Simulation summary

1. Cs2Cu3Au3S4 (No. 8): r²SCAN+rVV10 theoretical density 7.40 g/cm3, energy above the convex hull of competing phases 118 meV per atom, E_coh 3.61 eV/atom